We ran r²SCAN on Ag at the Σ7 (321)[-111] symmetric tilt grain boundary in bcc Mo (one solute atom per 0.93 nm²) (remark: not checked against measurements) and found that its free-surface segregation energy from a substitutional site in bulk Mo (negative if bound) (solute left where the cleavage finds it) is -1.43 eV.